{"formula": "amorphous InGaZnO4 (cooled at 3 K/ps)", "case": "O atom (bonded to 1 In, 1 Ga and 1 Zn; 3.03 Å from the defect) at interstitial H (charge -1; as H on metal; nearest metals Ga at 1.6 Å, Zn at 2.0 Å, Ga at 2.7 Å, Ga at 2.8 Å and Zn at 3.0 Å)", "xc": "LAK on r2SCAN geometries", "remark": "such values missed their lab check; a learned potential made the glass; usually not the lowest form at this charge", "quadrupole coupling C_Q of ¹⁷O [MHz]": 4.05}
{"formula": "dissociation of NH2* into NH* and H* on the Si-terminated TiSi(210) surface (lattice parameters b < c < a)", "xc": "rev-vdW-DF2", "N-H distance in the transition state (breaking bond) [Å]": 1.41, "magnitude of the transition state's imaginary frequency (rigid slab) [cm-1]": 1271, "net Bader charge on the adsorbate in the transition state [e]": -1.20, "zero-point correction to the forward barrier [eV]": -0.18}
{"formula": "short-circuited Mo(110)/Pca2_1-Hf0.5Zr0.5O2(001)/Mo(110) heterostructure", "case": "8 cation planes thick, ordered alloy, bcc Mo strained to fit the film, abrupt single-domain model, polarization counted from cubic fluorite, with Y in place of all the outermost cations and 1/2 O removed for each outermost cation at its top interface, polarized toward the top interface", "xc": "RPBE on r2SCAN+rVV10 geometries", "remark": "not checked against measurements", "shift of the top interface's electron barrier from the stoichiometric interface's [eV]": -0.48}
{"formula": "Mn_6 on 2D hexagonal BN (monolayer)", "case": "unreacted with the surface", "xc": "r2SCAN+rVV10", "remark": "this method missed its lab check", "energy of the heaped or upright form less the flat-lying form [eV]": -2.02}
{"formula": "zincblende indium phosphide", "sg": "F-43m", "case": "Ir-on-In substitution, net spin 0 μB at charge +2 and 1 μB at charge +1", "xc": "r2SCAN + one-dimensional multiphonon theory with HSE06 coupling", "remark": "such values missed their lab check badly, and real capture can be far faster", "direct multiphonon capture cross-section at 300 K (hole capture at charge +1) [cm²]": 1.9e-15}
{"formula": "SiBCN (amorphous, 8 at% H, model formula Si28B24N54C8H10)", "case": "reaction B-N + H2 → B-H + H-N of one molecule with one B-N bond, at one 1.4 Å bond picked as typical, with the attacked B bonded to 2 N and 1 C, and the leaving N to 1 H, 1 B and 1 Si at angles of 120° and 123° to the bond, in the product", "xc": "r2SCAN+rVV10", "remark": "the glass is a bond-switching model; the attacked bond doesn't fully break", "distance from the attacked B to the leaving N [Å]": 1.56, "distance from the attacked B to the molecule's attacking H [Å]": 1.24, "distance from the molecule's attacking H to the transferred H [Å]": 2.29, "distance from the leaving N to the transferred H [Å]": 1.03}
{"formula": "Si substituting for Al at the Σ11 (113)[1-10] symmetric tilt grain boundary in L12 Al3Sc", "case": "0.9 solute atoms per nm²", "xc": "PBEsol + Landauer transport", "remark": "the same calculation in r2SCAN missed its lab check on pure metals' clean boundaries; may not be converged", "specific resistance added to the clean boundary's [fΩ m²]": -0.020, "specific resistance [fΩ m²]": 1.70, "mean electron reflection probability [%]": 49.4, "Landauer conductance per area [×10¹⁵ S/m²]": 0.2908}
{"formula": "Ta solute at the bcc Mo Σ7 (321)[-111] STGB", "case": "substituting for Mo, 1.08 solute atoms per nm²", "xc": "r²SCAN", "shortest Ta-Mo distance [Å]": 2.75, "Bader charge of the Ta solute [e]": 0.67, "expansion normal to the boundary, relative to the clean one [Å]": 0.00}
{"formula": "hydroxylated bixbyite In2O3(111), with 3.4 bridging OH per nm², after replacing 3.4 OH per nm² by F", "case": "1.78 nm² cell", "xc": "r2SCAN+rVV10", "mean Bader charge before the modification (surface In bonded to 1 F of the added atoms) [e]": 1.95, "mean Bader charge after the modification (surface In bonded to 1 F of the added atoms) [e]": 1.97, "mean length of the intact back bonds to O before the modification (surface In bonded to 1 F of the added atoms) [Å]": 2.200, "mean length of the intact back bonds to O after the modification (surface In bonded to 1 F of the added atoms) [Å]": 2.191}
{"formula": "BAs (boron arsenide)", "sg": "F-43m", "case": "Bi_As at the (111) CTB, a rotation twin, charge 0, relative to its site in the bulk", "xc": "PBEsol on rescaled r2SCAN geometries (VASP)", "remark": "not checked against measurements", "site energy (1.1 Å from the fault's middle towards the cation face, in hexagonal stacking) [eV]": -0.095, "site energy (1.7 Å from the fault's middle towards the anion face, in cubic stacking) [eV]": -0.022}
{"formula": "acac transfer from adsorbed Al(acac)(CH3)2 to the Al/Rh-terminated RhAl(110) surface to leave adsorbed Al(CH3)2", "case": "acac: acetylacetonate", "xc": "r2SCAN+rVV10//rev-vdW-DF2", "remark": "the same calculation in rev-vdW-DF2 missed its lab check; only an estimate, as no saddle converged", "activation barrier from the adsorbed reactant [eV]": 1.31, "energy of the transition state relative to the gas-phase reactant [eV]": -0.54}
{"formula": "Ir thermal ALD on Ir(211) with Ir(acac)(CO)2 as the precursor and H2O as the co-reactant", "case": "doses: 10 Pa for 2 s then 100 Pa for 10 s, with 5 s purges, acac: acetylacetonate", "xc": "a mean-field microkinetic model on rev-vdW-DF2 (worse than guessing on published processes)", "remark": "this model missed its lab check; every site acts as a step edge in the model; the precursor already loosens a ligand as it lands; the model has no sink for the precursor's carbon, so any that stays limits growth; rests on which adsorbates are assumed to crowd each other; the precursor may go on decomposing, so the real window may end far lower; the film may be impure", "lowest temperature of the ALD window (scanned from 50 to 400 °C) [°C]": 200}
{"formula": "aqueous cleavage of the Si-O bond of Si(OCH3)2(CH2OC(O)(CH2CH2CH3))-OCH3 by acid hydrolysis with H3O⁺", "case": "3 further explicit waters, etchant at 1 mol/L, associative path", "xc": "ωB97M-V/SMD//B3LYP-D4", "remark": "this method missed its lab check; probably too high, as the hydronium must stay beside the bond", "electronic energy of the reactant complex relative to the separated reactants [kJ/mol]": -54.5, "electronic energy of the first transition state relative to the separated reactants (Si-O forms and H transfer) [kJ/mol]": -10.1, "electronic energy of the first intermediate relative to the separated reactants (adduct) [kJ/mol]": -24.9, "electronic energy of the second intermediate relative to the separated reactants (adduct) [kJ/mol]": -24.5, "electronic energy of the second transition state relative to the separated reactants (Si-O breaks and H transfer) [kJ/mol]": -12.1, "electronic energy of the product complex relative to the separated reactants [kJ/mol]": -49.0}
{"formula": "12-formula-unit cell of α-PbO2-phase TiO2 containing 2 Mg and 4 Ta in place of Ti atoms", "case": "lowest arrangement found, stress-free", "xc": "r2SCAN+rVV10", "remark": "this method missed its lab check; these methods wrongly put other TiO2 phases below rutile; the α-PbO2-type cell's phonons weren't tested", "energy relative to the rutile phase [meV per formula unit]": -19.2}
{"formula": "an O vacancy near the interface of SiO2 on Si3N4", "case": "0.2 Å into the amorphous SiO2 from interface 2, at a site bonded to 2 Si, Fermi level at the VBM of amorphous Si3N4, against O2 molecules", "xc": "r²SCAN", "remark": "one site in one model; not checked against measurements", "formation energy (charge 0) [eV]": 4.65}
{"formula": "tetragonal (P42/nmc) phase of HfO2 doped with Gd on 12.5% of cation sites, with 3.12% of the O sites vacant for charge compensation", "case": "clamped to the polar phase's (001) plane at 0% biaxial strain, in its own lowest orientation, one quasi-random Hf28Gd4O62 cell", "xc": "r2SCAN+rVV10", "remark": "not checked against measurements; the tetragonal cell is distorted, and is tetragonal only on average", "mean optical permittivity": 4.61}
{"formula": "the gas-phase dissociative ionization e⁻ + Ir(allyl)(CO)2 → Ir(CO)2⁺ + allyl + 2 e⁻", "xc": "PBE0-D3(BJ)//ωB97X-D3(BJ)", "remark": "not checked against measurements; a ground state's spin is unsure", "thermochemical threshold energy at 0 K [eV]": 11.91}
{"formula": "gaseous dichlorobis(cyclopentadienyl)titanium (TiCp2Cl2)", "case": "Ti atom (bonded to 2 Cl and 10 C), isolated molecule", "xc": "PBEsol ΔSCF on r2SCAN+rVV10 geometries", "remark": "less sure for a transition metal in a compound", "core-level Ti 2p3/2 binding-energy shift (relative to Ti bonded to 4 Cl in gaseous TiCl4) [eV]": -2.31}
{"formula": "Si(110) slab with the remaining surface sites capped by H atoms", "case": "reaction SiH2Br2(g) → SiH2Br* + Br* (dissociative adsorption) at two bonded surface atoms (bare Si and bare Si), 1.25 nm² cell", "xc": "r2SCAN+rVV10", "remark": "so low a frequency is only rough", "lower bound on the transition state's imaginary frequency [cm-1]": 43}
{"formula": "Hf2Si2O5N2 in non-crystalline form", "case": "reaction Hf-N + NH3 → Hf-NH2 + H-N of one molecule with one Hf-N bond, at one 2.38 Å bond picked as typical, with the attacked Hf bonded to 4 O and 2 N, and the leaving N to 2 Si and 2 Hf at angles of 94°, 96° and 141° to the bond", "xc": "r2SCAN on r2SCAN+rVV10 geometries", "remark": "barely checked against measurements; a learned potential made the glass; other bonds change too; probably about 0.2 eV too low, to judge by coupled cluster on molecules; the search is unsure in glasses with a metal; the highest of 2 saddles", "transition-state energy (relative to the free gas and the empty glass) [eV]": 2.16, "activation barrier (from the molecule's lowest state beside the bond) [eV]": 1.84}
{"formula": "loss of one Cl atom from adsorbed SiClI2 to the Co/Si-terminated CoSi(100) surface, leaving SiI2* and Cl*", "xc": "RPBE//rev-vdW-DF2", "activation barrier from the adsorbed reactant [eV]": 0.57}
{"formula": "*SiCl3CH3 → *CH3 + *SiCl3 on the Si-terminated (10-12) facet of NbSi2", "xc": "rev-vdW-DF2", "remark": "this method missed its lab check; a lower path, on which other bonds change too, may exist; only an estimate, as no saddle converged", "activation barrier from the adsorbed reactant [eV]": 1.47, "energy of the transition state relative to the gas-phase reactant [eV]": 1.04}
{"formula": "rutile SnO2", "sg": "P42/mnm", "case": "interstitial Ta", "xc": "r²SCAN", "distance from the Ta atom to its nearest neighbour, O (charge +5) [Å]": 1.89, "distance from the Ta atom to its nearest neighbour, O (charge +3) [Å]": 1.89}
{"formula": "gaseous GeH3(iBu)", "case": "name: isobutylgermane", "xc": "ωB97M-V//ωB97X-D3(BJ)", "C 2p share of the orbital emptied by vertical ionization [%]": 59, "Ge 4p share of the orbital emptied by vertical ionization [%]": 20, "H 1s share of the orbital emptied by vertical ionization [%]": 17, "root-mean-square radius of the orbital emptied by vertical ionization [Å]": 2.0}
{"formula": "cubic aluminum arsenide", "case": "B-on-As substitution", "xc": "HSE06", "emission width at 300 K (electron capture at charge -1) [eV]": 0.34}
{"formula": "gas-phase reaction WO2Cl2 + HF → WO2FCl + HCl", "xc": "PBE0-D3(BJ)", "reaction enthalpy at 298 K [kJ/mol]": 3.3, "reaction entropy at 298 K and 1 bar [J/(mol K)]": 8}
{"formula": "clean Cu(111) surface", "case": "reaction C5H4N* + H2 → pyridine + H* at a full inhibitor layer of pyridine (bound by pyridine → C5H4N* + ½ H2; 4.7 per nm²), 1.48 nm² cell", "xc": "r2SCAN+rVV10", "remark": "this method missed its lab check on layers' densities and losses", "transition-state energy (relative to the separated reactants) [eV]": 0.70, "largest barrier from a minimum on the path itself [eV]": 0.57, "reaction energy (from the separated reactants to the adsorbed products) [eV]": -0.71, "reaction energy (from the separated reactants to the separated products) [eV]": -0.02, "desorption energy of the gaseous product [eV]": 0.69}
{"formula": "In-Ga-Zn oxide (amorphous, 3:1:2 metal atomic ratio)", "case": "O atom (bonded to 3 In and 1 Ga; to 2 In and 1 Ga without the defect; 2.72 Å from the defect) at an O vacancy holding one H (charge +1; as H on metal; the missing O was bonded to 4 In; nearest metals In at 2.0 Å, In at 2.3 Å, In at 2.4 Å, In at 2.4 Å and In at 3.4 Å)", "xc": "HSE06 on r2SCAN geometries", "remark": "such values missed their lab check; a learned potential made the glass; the structure isn't a minimum in HSE06; includes a lasting rearrangement of the glass; the sign means little, as η is near 1", "quadrupole coupling C_Q of ¹⁷O [MHz]": -2.48}
{"formula": "ordered Hf0.5Zr0.5O2", "sg": "Cmmm", "case": "Ta interstitial defect", "xc": "HSE06", "remark": "a lower state may be missing; spin-orbit coupling matters here, and is left out; less sure for a partly filled d or f shell; an unsure finite-size correction; a charge may not be stable; the host's gap may be too narrow; this method missed its lab check", "transition level above valence band (+5/+4) [eV]": 3.29, "transition level below conduction band (+5/+4) [eV]": 2.03}
{"formula": "monolayer SnTe (SnS type)", "case": "at +2% strain along the armchair axis with the other axis held, in a form with no polar shift, on the polar form's lattice", "xc": "r²SCAN", "remark": "not checked against measurements", "energy relative to the polar form [meV per 4-atom cell]": 75.40}
{"formula": "2H-molybdenum disulphide", "case": "Zn interstitial defect", "xc": "r2SCAN+rVV10 with HSE06 band edges", "remark": "a lower state may be missing", "transition level above valence band (+2/+1) [eV]": 0.54, "transition level below conduction band (+2/+1) [eV]": 0.93, "transition level above valence band (+1/0) [eV]": 0.86, "transition level below conduction band (+1/0) [eV]": 0.62}
{"formula": "amorphous In-Ga-Zn oxide (In:Ga:Zn = 1:2:1)", "case": "36 Ga atoms, defect-free, quenched sample 4", "xc": "r²SCAN", "remark": "not checked against measurements; a learned potential made the glass", "mean initial-state Ga 1s binding-energy shift (of the 25 bonded to 4 O, relative to the mean of all) [eV]": 0.02, "mean initial-state Ga 1s binding-energy shift (of the 11 bonded to 5 O, relative to the mean of all) [eV]": -0.06}